Calculations on a nanosheet of Ga₃Se₂S with GGA-PBE yield an ionization potential of 5.94 eV.
With GGA-PBEsol, we obtain for FeAsS (P2₁/c) a formation energy of -0.60 eV/atom.
With DFT-LDA, we obtain for Ag2CS3 (Cmc21) (remark: doubtful: the gap is so narrow that the bands may be inverted) a hole mass (harmonic mean over directions) of 0.635 m_e.
With GGA-PBE, we obtain for Sc2SeTe2 (P-6m2) (remark: doubtful) a density of states within about 0.4 eV of the Fermi level of 0.120 states/eV per atom.
With DFT-LDA, we obtain for TiGeSi(010) surface (Fdd2) (film 4.3 angstroms in thickness) a density of states within about 0.2 eV of the Fermi level of 0.780 states/eV per atom.
With rev-vdW-DF2, we obtain for beta-Ge₃N₄(0001) surface (film 7.8 angstroms in thickness) (remark: doubtful: it includes the strain energy of another functional's geometry) a surface energy of 2.16 J/m2.
Calculations on chalcopyrite MgSnP₂(110) surface (film 8.4 angstroms in thickness) with GGA-PBEsol yield an electron affinity of 4.23 eV.
With rVV10, we obtain for a slab model of the (010) surface of TiVS₂ (roughly 12 angstroms thick, using the ordered phase's crystallographic axes) a density of states within about 0.2 eV of the Fermi level of 0.654 states/eV per atom.
Calculations on a neutral Te vacancy (site 1 of 2) in In4Te2SeS (P3m1) (32-atom cell, from the pure elements) with r2SCAN+D4 yield a formation energy of 2.11 eV.
Calculations on zincblende BN(110) surface (film 7.7 angstroms in thickness) with GGA-PBE yield a mean distance to the nearest neighbour of 1.516 Å, a distance between the film's outermost nuclei of 6.396 Å and a shortest distance between two atoms of 1.459 Å.
Calculations on the (010) surface of SrSnS3 (Pnma) (7.7 Å film) with GGA-PBEsol yield a calculated band gap of 1.08 eV.
With GGA-PBE, we obtain for a neutral H interstitial in Ga₂NP (R3m) (28 atoms per supercell) (remark: doubtful) a density of states within about 0.4 eV of the Fermi level of 0.096 states/eV per atom.
Calculations on D0a TaNi₃ with DFT-LDA yield a density of states within about 0.2 eV of the Fermi level of 0.638 states/eV per atom.
With GGA-PBEsol, we obtain for a Fe atom occupying a Ru lattice site in MgRuSn₄ (I4/mcm) (1 out of 4) a spin polarisation near the Fermi level of 7.48 %, a net spin moment of the cell of 0.413 μB and a largest spin moment on one atom of 0.635 μB.
With vdW-DF-cx, we obtain for a nanosheet of MoSTe (P3̄m1) (4-layer stack) an electron affinity of 5.04 eV.
Calculations on a Sc atom occupying a Ti lattice site in 1T-TiS₂ (biaxial ε_∥ = +3% on (0001), 11.1% Sc) with GFN1-xTB (tight binding) (remark: doubtful: it relaxed to a cell whose proportions differ from the given one's by over 8%) yield a density of states within about 0.4 eV of the Fermi level of 0.546 states/eV per atom.
With GGA-PBEsol, we obtain for a Si atom occupying a N lattice site (site 2 of 6) in In₂AlN₃ (Cm) (8.33% Si-doped) (remark: doubtful) a net spin moment of the cell of 0.072 μB and a largest spin moment on one atom of 0.011 μB.
With GGA-PBEsol, we obtain for Bi-I(101̄1) surface (film 7.4 angstroms in thickness) (remark: doubtful) a work function of 4.28 eV. In the lab, Bi (R-3m) shows a work function of 4.4 eV (average of many determinations).
Calculations on a N atom occupying a Ge lattice site in ordered Ge₀.₁₂₅Si₀.₈₇₅ (R3) (1 out of 4) with WC yield a density of states within about 0.4 eV of the Fermi level of 0.192 states/eV per atom.
With AM05, we obtain for ZrRe₂ (P6₃/mmc) a density of states within about 0.4 eV of the Fermi level of 0.948 states/eV per atom.
With DFT-LDA, we obtain for wurtzite GaAs(101̄0) surface (film 7.0 angstroms in thickness) (remark: doubtful: it includes the strain energy of another functional's geometry) a surface energy of 0.69 J/m2. In experiments on GaAs (F-43m), the surface energy is 0.87 J/m² ((110) face, fracture energy, fracture experiments).
With SevenNet-l3i5+D3(BJ) (machine-learned potential), we obtain for a neutral vacancy on the W sublattice in MoWSSe₃ (P3m1) (vs. pure elements, 24 atoms/cell) a formation energy of 3.01 eV.
Calculations on neutral antisite Se on the S sublattice (site 6 of 7) in W₂Mo₂S₇Se (Pm) (24 atoms per supercell) with PBE+D3(BJ) yield a calculated widest gap near the Fermi level of 0.795 eV and a calculated gap between filled and empty levels of 0.795 eV.
Calculations on a (11-20) film of Ag (about 7 Å thick) with r2SCAN+D3(BJ) yield a work function of 4.20 eV.
With GGA-PBE, we obtain for a neutral vacancy on the Al sublattice in ordered Ga₀.₇₅Al₀.₂₅N (P3m1) (32 atoms per supercell) (remark: doubtful: the moment doesn't fit the electron count, so bands are partly filled on this k-mesh) a calculated widest gap near the Fermi level of 0.930 eV and a calculated gap between filled and empty levels of 0.000 eV. Experimentally, Ga0.75Al0.25N (alloy, amorphous) has an optical gap of 4.1 eV (film, from transmission cutoff near 300 nm, UV-visible transmission).
Calculations on a neutral vacancy on the Sn sublattice in TaSnS₂ (P6₃/mmc) (32 atoms per supercell) with PW91 yield a density of states within about 0.4 eV of the Fermi level of 0.375 states/eV per atom.
Calculations on a nanosheet of ordered Sb₂Se₀.₅S₂.₅ (Cm) (1 monolayer) with r2SCAN+D4 (remark: doubtful: it includes the strain energy of another functional's geometry) yield a formation energy of -0.25 eV/atom.
With LAK, we obtain for a neutral Pt interstitial in PtTe2 (P-3m1) (27-atom cell) a density of states within about 0.4 eV of the Fermi level of 0.395 states/eV per atom.
With GGA-PBEsol, we obtain for zincblende ZnTe (remark: doubtful) a static dielectric constant of 11.5. Experimentally, ZnTe (F-43m) has a static permittivity of 10.1 (zincblende, single crystal).
Calculations on anatase HfO₂(001) surface (film 7.9 angstroms in thickness) with GGA-PBE yield an electron affinity of 2.13 eV. Measurements on HfO2 (phase not stated) find an electron affinity of 2.5 eV.
With HSE, we obtain for a Hf atom occupying an In lattice site (site 2 of 2) in InAl₂P₃ (Cm) (1 out of 6) (remark: doubtful) a net spin moment of the cell of 1 μB and a largest spin moment on one atom of 0.430 μB.
Calculations on BiSb₃Se₄Te₂ (Pm) with PBE+D3(BJ) (remark: doubtful: the gap is so narrow that the bands may be inverted) yield an electron effective mass of 0.12 m_e.